{"formula": "Mg2Ga2Al3", "sg": "C2/m", "case": "(1 0 0) facet, 14.2 Å film", "xc": "mBEEF", "remark": "doubtful: it includes the strain energy of another functional's geometry", "surface energy per unit area [J m-2]": 0.72}
{"formula": "NbW4S5Se5", "sg": "Cm", "case": "isolated sheet, 2 layers", "xc": "rev-vdW-DF2", "computed E_gap [eV]": 0.00}
{"formula": "MgHfBi", "sg": "P4/nmm", "xc": "r2SCAN+SOC", "volume per atom [Å3/atom]": 23.8}
{"formula": "EuH2", "sg": "Pnma", "case": "(0 0 1) facet, 3.5 Å film", "xc": "hybrid DFT (HSE06)", "net magnetization [μB per atom]": 2.33}
{"formula": "CsCrSe2", "sg": "R-3m", "case": "Sb-on-Se substitution (SbSe), 1 in 14", "xc": "r2SCAN+rVV10", "remark": "doubtful: it includes the strain energy of another functional's geometry", "substitutional energy [eV]": 2.61}
{"formula": "CoZnSb", "sg": "F-43m", "case": "Pb-on-Sb substitution (PbSb), 1 in 8", "xc": "DFT (r2SCAN)", "near-Fermi-level density of states (DOS, window half-width ≈ 0.4 eV) [states/eV per atom]": 0.714}
{"formula": "La2Pd3IrSn4", "sg": "C222", "case": "In-on-Pd substitution (InPd) (4-fold site), 1 in 9", "xc": "hybrid DFT (HSE06)", "substitutional energy [eV]": 1.50}
{"formula": "CoI3", "sg": "R-3", "xc": "hybrid DFT (HSE06)", "computed E_gap [eV]": 1.67}
{"formula": "Ag14GaGe", "sg": "Amm2", "case": "neutral O interstitial, 32-atom cell", "xc": "DFT (r2SCAN)", "near-Fermi-level density of states (DOS, window half-width ≈ 0.4 eV) [states/eV per atom]": 0.259}
{"formula": "MoCr3Rh4", "sg": "I4/mmm", "case": "(100) surface, 5.6 Å film", "xc": "DFT-PBEsol", "remark": "not the ground state; doubtful", "near-Fermi-level density of states (DOS, window half-width ≈ 0.2 eV) [states/eV per atom]": 1.304, "spin polarization P close to the Fermi level [%]": 5.65, "highest spin magnetic moment among all atomic sites [μB]": 2.689}
{"formula": "TiRhCuSn", "sg": "F-43m", "case": "(1 1 0) facet, 8.8 Å film", "xc": "optB86b-vdW", "workfunction [eV]": 4.53}
{"formula": "BeCN2", "sg": "I-4m2", "xc": "DFT (r2SCAN)", "volume per atom [Å3/atom]": 9.5}
{"formula": "Ba2MgP2", "sg": "Cmc21", "case": "(1 0 0) facet, 6.6 Å film", "xc": "DFT (r2SCAN)", "surface energy per unit area [J m-2]": 0.92}
{"formula": "TiSi3C4", "sg": "Amm2", "case": "Hf-on-Ti substitution (HfTi), 1 in 6", "xc": "DFT (LDA)", "remark": "doubtful: it includes the strain energy of another functional's geometry", "substitutional energy [eV]": 0.53}
{"formula": "FrCuO", "sg": "Cmcm", "xc": "DFT-PBEsol", "lowest zone-center optical phonon frequency (negative if imaginary) [cm^-1]": 34.09}
{"formula": "Li2MnBr5", "sg": "Cm", "case": "Cd-on-Mn substitution (CdMn), 1 in 4", "xc": "LDA+U", "net spin magnetization integrated over the cell [μB]": 3, "highest spin magnetic moment among all atomic sites [μB]": 4.059}